1. InGaSb₂ [P3m1]: MACE-MPA-0 (machine-learned potential) shear modulus (Hill average) 21.63 GPa, Young's modulus (Hill average) 55.82 GPa, elastic constant C11 74.18 GPa, elastic constant C12 34.14 GPa, elastic constant C13 24.11 GPa, elastic constant C33 86.07 GPa
2. scandium(III) nitride [P6₃/mmc], started as NiAs type: DFT-PBE shear modulus (Hill average) 121.0 GPa, Young's modulus (Hill average) 298.2 GPa, energy relative to the rocksalt structure 336.6 meV/atom, Poisson's ratio (Hill average) 0.232, longitudinal speed of sound in a polycrystal 9.161 km/s, transverse speed of sound in a polycrystal 5.413 km/s